DFT results

Q: What does r2SCAN+U give for Pd2MnF6 in #65?
A: The total magnetic moment per atom is 0.00 μB per atom.

Q: What does r2SCAN+U give for RbCr3O8 in C2/m?
A: The total magnetic moment per atom is 0.00 μB per atom.

Task: estimate the r2SCAN+rVV10 result for RaPtI6 in C2/c.
Answer: total magnetic moment per atom 0.00 μB per atom

Task: estimate the r2SCAN meta-GGA result for MoSc2PtO6 in #65.
Answer: total magnetic moment per atom 0.00 μB per atom